Simulation summary

Co2PdCu2 (space group C2/m); DFT-r2SCAN (remark: doubtful: it includes the strain energy of another functional's geometry); formation enthalpy 0.08 eV/atom